{"formula": "trigonal Ru3Ir2Co5", "sg": "P3m1", "xc": "GGA-PBEsol", "near-Fermi-level density of states (DOS, window half-width ≈ 0.2 eV) [states/eV per atom]": 1.071, "spin polarization near the Fermi level [%]": -1.02, "largest single-site spin moment (m_max) [μ_B]": 1.657}
{"formula": "orthorhombic MgYAu2", "sg": "Amm2", "xc": "PBEsol+SOC", "near-Fermi-level density of states (DOS, window half-width ≈ 0.2 eV) [states/eV per atom]": 0.514, "mean Fermi velocity ⟨vF⟩ [10⁵ m/s]": 4.677}
{"formula": "Nb5Mn", "sg": "P4/mmm", "xc": "WC", "near-Fermi-level density of states (DOS, window half-width ≈ 0.2 eV) [states/eV per atom]": 0.966}
{"formula": "orthorhombic Nb8Ni", "sg": "Fmmm", "case": "at 4 GPa", "xc": "r2SCAN+rVV10", "near-Fermi-level density of states (DOS, window half-width ≈ 0.2 eV) [states/eV per atom]": 0.953}
{"formula": "monoclinic Hf2ZrVMn2Si4", "sg": "Cm", "xc": "HSE", "near-Fermi-level density of states (DOS, window half-width ≈ 0.2 eV) [states/eV per atom]": 0.322}
{"formula": "ScAuSn", "sg": "P-62m", "xc": "r2SCAN+SOC", "near-Fermi-level density of states (DOS, window half-width ≈ 0.2 eV) [states/eV per atom]": 0.414}
{"formula": "LaCuO3", "sg": "Pm-3m", "case": "at 8 GPa", "xc": "HSE12s", "near-Fermi-level density of states (DOS, window half-width ≈ 0.2 eV) [states/eV per atom]": 0.167}
{"formula": "hexagonal Mn2CrB6", "sg": "P6/mmm", "xc": "MS-PBEl", "near-Fermi-level density of states (DOS, window half-width ≈ 0.2 eV) [states/eV per atom]": 0.358, "spin polarization near the Fermi level [%]": -8.86, "largest single-site spin moment (m_max) [μ_B]": 1.911}